First-principles data

According to r2SCAN+rVV10//rev-vdW-DF2, SiHCl3* → SiCl3* + H* on C49 TiSi2(021) (Si-terminated, a < c < b setting) (remark: not checked against measurements) has a reaction energy at infinite separation of the adsorbed species of -1.02 eV.